Computed values

| formula | case | theory | remark | result |
|---|---|---|---|---|
| O at the Σ9 (221)[1-10] symmetric tilt grain boundary in bcc W | 1.11 solute atoms per nm² | r2SCAN | this method missed its lab check | ΔE_seg of the lowest-energy segregation site vs. the most stable bulk W site (negative = favourable) -3.54 eV |
| O diffusion along the coincidence interface of Ir(111) with bcc Ta(110) | near-coincidence match 6:5, rotated through 19.5°, Ta layer strained in plane by 0.8% and -1.3% | PBEsol | the same calculation in r2SCAN missed its lab check; an idealized interface; the defect probably lies lower away from the interface | interstitial O Em ∥ [1̄01] 0.07 eV; interstitial O Em ∥ [12̄1] 3.75 eV |